Calculated properties

When tetragonal GePbPt5 (P4/mmm) is calculated with GGA-PBEsol, the density of states within about 0.2 eV of the Fermi level is 0.145 states/eV per atom, the shear modulus (Hill average) is 64.22 GPa, the Young's modulus (Hill average) is 174.4 GPa, the elastic constant C11 is 275.8 GPa, the elastic constant C12 is 191.0 GPa and the elastic constant C13 is 157.7 GPa. When D019 Ti3In (P63/mmc) (+0.5% biaxial strain in the (0001) plane) is calculated with r²SCAN, the density of states within about 0.2 eV of the Fermi level is 0.865 states/eV per atom, the energy relative to the unstrained cell is 0.397 meV/atom and the mean in-plane stress, positive in tension is 1.154 GPa. When BaMgAg2Au3 (C2) is calculated with LDA, the density of states within about 0.2 eV of the Fermi level is 0.343 states/eV per atom. We ran mBEEF on AuGe4 (Ccce) and found that its density of states within about 0.2 eV of the Fermi level is 0.377 states/eV per atom.